single Ti atom adsorbed on Cu(110); RPBE (remark: the same calculation in r2SCAN+rVV10 missed its lab check on barriers; the adatom is metastable, as it's lower once it enters or rearranges the surface); energy barrier for the exchange mechanism with a surface atom 0.183 eV
the first intermediate in the aqueous cleavage of the Si-H bond of Si(SiH3)F2-H (a cluster model of silicon) by NH2O⁻, 3 further explicit waters, etchant at 1 mol/L, associative path; at this point: adduct; ωB97M-V/SMD//B3LYP-D4; WBI(Si–H_leaving) 0.84; q$_{IAO}$(central Si) 1.31 e; charge of the departing H atom in the intrinsic atomic orbital basis -0.23 e; Si-O Wiberg bond order (new bond) 0.51
a bilayer of ZrSSe (S-Zr-Se from the bottom) on SnS2 in AbC AcB stacking, sites lettered from the bottom, anions in capitals, strained to a common lattice; HSE06 on r2SCAN+rVV10 geometries (remark: not checked against measurements); calculated energy band gap 1.20 eV
low-cristobalite SiO$_{2}$(101) covered with OCH$_{3}$ at an areal density of 4.9 nm⁻², surface O atom (bonded to Si, and to Si of the adsorbate; 0.8 Å below the adsorbate-free surface's top heavy atom) beside reacted SiMe3(NMe2) (split into C3H9Si (on O) and C3H9N (with CH3 from the slab, with no bond to the surface)), adsorbate coverage of 0.61 per nm²; r2SCAN ΔSCF on r2SCAN+rVV10 geometries (remark: its lab check passed, but had no case like this; other products may be lower); O 1s BE (vs. E$_{vac}$ of the adsorbate-free surface, one-point calibration to experiment) 536.47 eV; O 1s binding energy shift relative to the substrate peak -0.38 eV; ΔBE_initial(O 1s) vs. substrate peak -0.36 eV; final-state term of ΔE$_{B}$(O 1s) relative to the substrate peak -0.02 eV
wurtzite GaN, complex formed by silicon at the gallium position and cadmium at the gallium position, charge 0, C1 symmetry, atom: the defect's Si, with 4 N as neighbours; r2SCAN (remark: the defect has a further local mode, which wasn't calculated); highest single-atom vibrational wavenumber with all other atoms frozen 581 cm-1; single-atom vibrational frequency along the axis of intermediate stiffness with all other atoms frozen 532 cm-1; Einstein wavenumber along the softest principal axis (all other atoms fixed) 521 cm-1
Ge (space group Fd-3m), N on Ge's site at the Lomer edge dislocation, Burgers vector 1/2⟨110⟩, line along ⟨110⟩, glide plane (001), core structure: 5/7 ring, one defect per 16.1 Å of line; r2SCAN (remark: the crystal between the cell's cores is strongly sheared); distance between N and its closest neighboring atom at the core, charge +1 2.02 Å; net atomic charge of N at the dislocation core from Löwdin population analysis, charge state +1 -0.66 e; distance of the lowest-energy site from the dislocation core centre, charge state +1 4.5 Å; Voronoi excess volume, before segregation, of its most favourable core site at charge +1 -10.7 %
atomic H adsorbed on Al-terminated RuAl(100) precovered with 1.9 dmbd per nm², 1.61 nm² cell, dmbd: 2,3-dimethylbutadiene; r2SCAN+rVV10//rev-vdW-DF2 (remark: the same calculation in rev-vdW-DF2 missed its lab check on clean surfaces); formation energy relative to H$_{2}$(g) -0.44 eV
amorphous InGaZnO$_{4}$ with an amorphous SiO$_{2}$ overlayer, Ga atom (bonded to 4 O at 1.82 to 1.95 Å; 3.2 Å from the defect's centre; 3.3 Å into the amorphous InGaZnO4 from the interface) at an O vacancy with 2 N in place of 2 O beside it (charge +2; 1.1 Å into the amorphous InGaZnO4 from the interface) in a stack; HSE06 ΔSCF (remark: atoms' shifts narrowly missed their lab check; one small model of the interface; includes a wider rearrangement of the stack; an unsure alignment); ΔBE (Ga 2p, same atom, with defect minus without) 0.87 eV
product complex of the gas-phase ligand exchange Rh(Me-amd)(CO)2 + SiH2Cl2 → RhCl(CO)2 + SiH2ClN(C(CH3)(NCH3))(CH3), singlet; Me-amd: N,N'-dimethylacetamidinate; r2SCAN-D4//ωB97X-D3(BJ) (remark: not checked against measurements); enthalpy relative to the separated reactants at 298 K -74.2 kJ/mol
CH2CHNH2 adsorbed on Al-terminated NiAl(100); r2SCAN+rVV10//rev-vdW-DF2 (remark: the same calculation in rev-vdW-DF2 missed its lab check); chemisorption or physisorption energy (negative if bound) -2.82 eV; formation energy relative to CH$_{4}$(g), NH$_{3}$(g) and H$_{2}$(g) 0.31 eV
elementary step HCOOH* → HCOO* + H* on (CH$_{3}$)$_{3}$CN-covered Mo(110) with 2.9 preadsorbed (CH$_{3}$)$_{3}$CN per nm², slab cell with a surface area of 1.75 nm²; harmonic transition-state theory on optB88-vdW//rev-vdW-DF2 (remark: the same calculation in rev-vdW-DF2 missed its lab check on clean surfaces' barriers; any barrier to entering the layer is left out); log10 γ (reaction probability per gas-phase collision with the surface, no blocking by the layer, 300 °C) 0.0
*IrCl(CO)$_{3}$ → *Ir(CO)$_{3}$ + *Cl on Ir(111) predosed with boron to 21.3 atoms nm⁻², slab cell with a surface area of 1.03 nm²; harmonic transition-state theory on r2SCAN+rVV10//rev-vdW-DF2 (remark: the same calculation in rev-vdW-DF2 missed its lab check on clean surfaces' barriers; the surface itself rearranges; an adsorbed state may be short-lived; the layer rearranges into a higher form than its reference, and a lower one may exist; the search may have missed a lower arrangement of the layer; no saddle, as the path falls straight to the products; may be too fast, as any rise to the separated fragments isn't counted); log10(k$_{1}$/s⁻¹), forward step, T = 200 °C 12.8; log10(k$_{1}$/s⁻¹), forward step, T = 300 °C 12.9; log10(k$_{1}$/s⁻¹), forward step, T = 400 °C 12.9
reaction Si2H6* → 2 SiH3* on Ni-terminated δ-Ni2Si(100) (axes b < a < c) precovered with 2.9 CH2CHCH2 per nm², slab cell with a surface area of 1.05 nm²; harmonic transition-state theory on optB88-vdW//rev-vdW-DF2 (remark: the same calculation in rev-vdW-DF2 missed its lab check on clean surfaces' barriers; the layer rearranges into a higher form than its reference, and a lower one may exist; it may split as it lands; only an estimate, as no saddle converged); log10(k$_{1}$/s⁻¹), forward step, T = 200 °C 5.6; log10(k$_{1}$/s⁻¹), forward step, T = 300 °C 7.0; log10(k$_{1}$/s⁻¹), forward step, T = 400 °C 7.9
hexagonal VSi$_{2}$ (space group #180), C40 phase, under uniaxial tensile stress along [0001]; PBEsol; true tensile stress σ at ε = 1% 4.15 GPa; true tensile stress σ at ε = 2.5% 9.85 GPa; true tensile stress σ at ε = 5% 17.9 GPa; true tensile stress σ at ε = 7.5% 24.3 GPa; true tensile stress σ at ε = 10% 29.3 GPa; true tensile stress σ at ε = 12.5% 33.1 GPa
Si–C bond cleavage in the SiC or SiCO cluster model Si(OH)$_{3}$-CH$_{2}$Si(OH)$_{3}$ by HF in aqueous solution, plus 3 explicit H2O, etchant conc. 1 M, proceeding associatively; PBE0-D3(BJ)/SMD//B3LYP-D4 (remark: this method missed its lab check); ΔG‡(25 °C, largest rise from reactants or any earlier minimum) 141.7 kJ/mol; common logarithm of the transition-state theory (TST) rate per bond per second in 1 molar etchant at 25 °C -12.0
amorphous Ga-Zn oxide (Ga:Zn = 1:1), Ga atom (bonded to 4 O at 1.81 to 1.88 Å) (the lower in coupling of 2 such), defect-free, quenched sample 7; HSE06 on r2SCAN geometries (remark: such values missed their lab check; a learned potential made the glass; the sign means little, as η is near 1); ⁷¹Ga quadrupole coupling C_Q (eQV_zz/h) -10.0 MHz
cubic ordered In$_{0.25}$Al$_{0.75}$As (space group #215), interstitial cobalt, atomically ordered alloy; HSE06 (remark: a lower state may be missing; less sure for a partly filled d or f shell; this method missed its lab check); charge-state transition level (+1/0) referenced to the VBM 2.02 eV; donor ionization energy (+1/0) 0.13 eV
4H-SiC, complex formed by a carbon interstitial and gallium at the silicon position, 4H polytype, charge 0, spin 1/2, on the quasi-cubic site of Si, about Cs symmetry, nucleus: C with 4 Si at 1.88 to 1.91 Å, 2.72 Å from the atom with the most spin, mean of 2 alike; r2SCAN on HSE06 geometries (remark: in a test radical the isotropic part was over 25% off the all-electron value); isotropic ¹³C hyperfine coupling constant 50.7 MHz; ¹³C anisotropic hyperfine parameter b (A∥ = a + 2b) 4.50 MHz
4-atom niobium nucleus on clean θ-TaN(0001) (Ta-terminated), most stable structure located, not reacted with the substrate; PBEsol (remark: the same calculation in r2SCAN+rVV10 missed its lab check); E$_{b}$/n relative to isolated adatoms (positive = attractive) 0.70 eV; energy required to detach a single atom from the cluster onto the bare surface as an isolated adatom 0.98 eV; E/atom above the bulk metal 0.40 eV; dissociation energy into adsorbed 2-atom and 2-atom clusters 0.49 eV
orthorhombic Cu$_{3}$Sn (space group #59), mode I cleavage on (010), D0a structure, axes b < c < a, cleaved between planes 2.14 Å apart, mixed Cu/Sn termination on both surfaces; r2SCAN; cleavage stress σ at an opening of 0.15 Å (unrelaxed) 9.88 GPa; cleavage stress σ at an opening of 0.3 Å (unrelaxed) 15.1 GPa; cleavage stress σ at an opening of 0.45 Å (unrelaxed) 16.8 GPa; cleavage stress σ at an opening of 0.53 Å (unrelaxed) 17.0 GPa; cleavage stress σ at an opening of 0.6 Å (unrelaxed) 16.8 GPa; cleavage stress σ at an opening of 0.8 Å (unrelaxed) 15.0 GPa
F-precovered Rh(111) (11.9 F per nm²) with adsorbed OH, slab cell with a surface area of 1.01 nm²; r2SCAN+rVV10//rev-vdW-DF2 (remark: the same calculation in rev-vdW-DF2 missed its lab check on clean surfaces; the slab's lower magnetic state isn't used); formation energy with H$_{2}$O(g) and H$_{2}$(g) as reference states 0.30 eV; change in E$_{ads}$ with respect to the pristine surface (positive = less strongly bound) 0.48 eV
Ru_Co at the Si-terminated CoSi$_{2}$(111)/N-terminated WC-type TaN(0001) coincidence interface, interfacial solute density of one atom per 0.86 nm², 7:12 surface cells in coincidence at 10.9°, TaN side strained by -2.2% and -2.2%; r2SCAN (remark: not checked against measurements; an idealized interface, with no sites tried inside the TaN; a lower structure may exist; the clean interface may be only metastable); E$_{seg}$,min (from a substitutional site in bulk CoSi$_{2}$, negative if bound) -1.15 eV
polar orthorhombic (Pca21) Hf$_{0.5}$Zr$_{0.5}$O$_{2}$ with La on 6.25% of the cation sites and Ta on 6.25% of the cation sites, (001) epitaxial film, biaxial strain of 0%, alloy modelled by one Hf$_{14}$Zr$_{14}$La$_{2}$Ta$_{2}$O$_{64}$ SQS, spatially uniform switching by oxygen transit through the metal planes, via Pbcm; LDA (remark: the same calculation in r2SCAN+rVV10 missed its lab check; real films switch at far lower fields); intrinsic coercive field from the maximum slope of the switching path, forward 17.0 MV/cm; intrinsic coercive field from max. dE/dP along the path, backward switching 16.7 MV/cm
freestanding Hf$_{0.5}$Zr$_{0.5}$O$_{2}$ membrane with (001) faces and 6 cation layers, derived from the polar oIII polymorph (Pca2_1), polar along c, Hf and Zr alternating plane by plane, 1×2 supercell, 2 OH⁻ added to the positive end and 2 H⁺ added to the negative end of the polarization, 2 Lu replacing Hf and 1 missing O per 53 Å² cell, dopants placed in the outermost cation layer at the positive end; r2SCAN+rVV10 (remark: not checked against measurements; includes a lasting rearrangement of the host; sensitive to the arrangement of H; the k-mesh can miss a band edge; 4f levels left out); ionisation potential at the positive polar surface 6.94 eV; IE of the P⁻ face 5.47 eV; electron affinity of the positive polar surface 3.14 eV; electron affinity (EA) on the face with negative polarisation charge 1.68 eV; calculated energy band gap (counting any surface states) 3.80 eV